La5IrSe4 (I4/mmm) / r²SCAN+rVV10 / elastic tensor component C11 108 GPa / elastic tensor component C12 69.5 GPa / elastic tensor component C13 32.9 GPa / elastic tensor component C33 171 GPa / elastic tensor component C44 25.4 GPa / elastic tensor component C66 69.2 GPa
Cr6MgP4 (P-6m2) / r²SCAN / elastic tensor component C11 209 GPa / elastic tensor component C12 61.4 GPa / elastic tensor component C13 48.0 GPa / elastic tensor component C33 193 GPa / elastic tensor component C44 73.3 GPa
La3Pt4P2 (C2/m) / r²SCAN / elastic tensor component C46 -4.7 GPa
Sr3GeBr2 (Immm) / r²SCAN+rVV10 / elastic tensor component C11 54.5 GPa / elastic tensor component C12 6.8 GPa / elastic tensor component C13 18.5 GPa / elastic tensor component C22 87.8 GPa / elastic tensor component C23 13.9 GPa / elastic tensor component C33 37.9 GPa